Simulation summary

We ran r²SCAN molecular dynamics on the recoil ejection of ZrBr2 from the surface of initially bare monoclinic ZrO2(-111), then modified (O replaced by 2 Br: 5.3 per nm²) (kick along the outward normal to the group ZrBr2 as a whole, which has 2 Zr-O and 2 Zr-Br bonds to the surface and whose Zr lies 1.93 Å below the highest atom, 1.33 nm² cell at 0 K) (remark: not checked against measurements; it probably comes clear as an ion, and the cost of making it neutral is counted; may be off, as the trajectory didn't conserve energy well; the threshold for a recoil of one of its atoms alone could be quite different) and found that its threshold recoil energy (at which the Zr leaves as fragment of 1 Zr, 3 Br and 1 O) is 11.8 eV.
We ran r2SCAN on Ge-doped α-Ga2O3 (space group R-3c), 1.56% Ge on the Ga sublattice, 6.5×10²⁰ cm⁻³ (periodic array of neutral dopants, at the undoped r2SCAN lattice, no spin-orbit coupling) (remark: not checked against measurements) and found that its free electrons per dopant is 1.
We ran r2SCAN on an O atom (bonded to 4 In at 2.14 to 2.29 Å) in amorphous In-Ga-Zn oxide (In:Ga:Zn = 5:1:3) (defect-free, quenched sample 5) (remark: such values missed their lab check; a learned potential made the glass; the sign means little, as η is near 1) and found that its C_Q (e²qQ/h) of ¹⁷O is 3.78 MHz and its quadrupole asymmetry parameter η is 0.90.
When the gas-phase ion-pair formation e⁻ + SiCl3(hmds) → SiCl3⁻ + hmds⁺ (rearranged) + e⁻ (hmds: bis(trimethylsilyl)amido) is calculated with ωB97M-V//ωB97X-D3(BJ) (remark: not checked against measurements), the thermochemical threshold Eth(0 K) is 7.45 eV.
When the Lu_{Hf}–v_{O} complex in m-HfO2 (on the O site with 3 Hf neighbours at a mean 2.08 Å, net spin 0 μB at charge +1 and 1 μB at charge 0, in a metastable form at charge 0) is calculated with DD-r²SCAN (remark: the host also self-traps holes; such barriers missed their lab check, and real ones can be far lower), the height of the crossing point above the initial-state minimum in the configuration coordinate diagram, hole capture at q = 0 is 2.23 eV and the Eb (Marcus), hole capture, q = 0 is 1.68 eV.
We ran r²SCAN on r²SCAN+rVV10 geometries on a C atom (bonded to 3 H and Al; one of 2 alike) of intact adsorbed AlMe2(OiPr) on (0001)-oriented 4H-SiC with a single OH attached to every outermost silicon atom (coverage 1.02 per nm²) (remark: an idealized termination) and found that its Q_Bader of C (ground state) is -0.71 e, its C Bader charge (core-hole state, incl. hole charge) is -1.36 e, its core-hole-induced increase in the adsorbate's Bader electron count (overestimates CT) is 0.08 and its peak-to-peak variation of the initial-state carbon 1s shift among like atoms is 0.07 eV.
We ran r2SCAN on an In atom (bonded to 6 O; 3.96 Å from the defect) at interstitial H (charge -1; as H on metal; nearest metals In at 1.8 Å, In at 1.9 Å, In at 3.0 Å, In at 3.1 Å and In at 3.1 Å) in amorphous In-Ga oxide (In:Ga = 3:1) (remark: not checked against measurements; a learned potential made the glass; usually not the lowest form at this charge; without the cell's charged background, about 0.2 eV higher per unit of positive charge; with the core hole its sign may differ) and found that its initial-state In 1s core-level shift (CLS) from the mean In binding energy in the defect-free film is -0.04 eV and its initial-state contribution to the In 1s binding energy shift, referenced to the same atom with no defect present is -0.10 eV.
We ran rev-vdW-DF2 on the band of the bend of OH bonded to Hf (mixed with the torsion of OH bonded to Si; one mode per cell) at the reacting site after the step Hf-O-H* + ZrCl4 → Hf-O-ZrCl3* + HCl (earlier: HfCl4 binds at O-H and loses Cl as HCl, then H2O replaces the grafted group's Cl with OH, releasing HCl (three times)) on α-cristobalite SiO2(101) slab bearing 4.9 single silanols (≡Si-OH) per square nanometer of surface (1.6 nm² cell) (remark: not checked against measurements; the product may have lower forms) and found that its integrated IR absorption intensity per cell, polarised along the surface normal is 6.3 km/mol.
We ran r²SCAN with HSE06 band edges on a vanadium-on-tantalum substitution in orthorhombic Ta3N5 (on the 8f site with 6 N neighbours at a mean 2.09 Å) (remark: less sure for a partly filled d or f shell; this method missed its lab check) and found that its (0/+4) thermodynamic transition level above the valence band edge is 0.63 eV and its (0/+4) thermodynamic transition level below the conduction band edge is 1.64 eV.
When the elementary step Rh(hfac)(CO)2* → Rh(hfac)(CO)* + CO* on O-precovered Rh(111) (7.6 O/nm²) (1.57 nm² cell, hfac: hexafluoroacetylacetonate) is calculated with optB88-vdW//rev-vdW-DF2 (remark: the same calculation in rev-vdW-DF2 missed its lab check on clean surfaces' barriers; the layer has a lower arrangement that the search missed; the layer rearranges into a higher form than its reference, and a lower one may exist; the search may have missed a lower arrangement of the layer), the Ea,app (from the gas-phase reactant) is -1.52 eV and the coverage-induced shift of the transition-state energy from its clean-surface value, both relative to the gas phase is 1.52 eV.
We ran HSE06 on r²SCAN geometries on beryllium interstitial at the extrinsic Frank partial in Si (space group #227) (Burgers vector 1/3⟨111⟩, line along ⟨110⟩, fault plane (111), core structure: 5/7 ring, with every atom fourfold, one defect per 15.4 Å of line) (remark: not checked against measurements) and found that its most stable charge state at the dislocation core with the Fermi level at mid-gap is 0.00 e, its ground-state charge of the defect in bulk material away from the dislocation, EF at the middle of the band gap is 1 e, its charge transition level ε(+2/0) at the dislocation core, relative to the bulk VBM is 0.33 eV, its +2/+1 charge-state transition energy in the bulk crystal, away from the dislocation, referenced to the bulk valence band edge is 0.42 eV and its +1/0 charge-state transition energy in the bulk crystal, away from the dislocation, referenced to the bulk valence band edge is 0.89 eV.
When WCl5 on bare beta-Si3N4(0001) (coverage 0.67 per nm², intact) is calculated with r²SCAN+rVV10 (remark: partly dissociated, with a bond stretched by over 18%; the surface is metastable, as it has a lower form), the shortest bond length between an Cl atom of the adsorbate and an Si atom of the surface is 2.06 Å, the shortest bond length between an W atom of the adsorbate and an N atom of the surface is 1.90 Å and the largest adsorption-induced change in W-Cl bond length is 0.609 Å.